DFT results

1. N_O-F complex near the a-HfO2/a-In2O3 interface, 5.5 Å into the amorphous In2O3 from interface 1: hybrid DFT (HSE06) (remark: one site in one model; a metastable level; the glass itself may hold the carrier; includes a wider rearrangement of the stack; an unsure charge correction; its depth differs with its charge; this method missed its lab check) thermodynamic transition level ε(+5/+4) relative to the valence band maximum of amorphous In2O3 0.76 eV